DFT results

Q: What does PET-OMAD-S (machine-learned potential) give for ScV2Ga4 in I4/mmm?
A: The formation energy is -0.47 eV per atom.